Simulation summary

At the RPBE//rev-vdW-DF2 level, O(ads) on Ru(10-15) predosed with O to 8.9 atoms per nm² (cell cross-section 1.69 nm^2) (remark: the same calculation in rev-vdW-DF2 missed its lab check on clean surfaces; the layer rearranges into a lower form than its reference; the search may have missed a lower arrangement of the layer; the clean surface's cell may differ in width) shows a weakening of adsorption relative to the clean surface (positive if weaker) of 1.29 eV.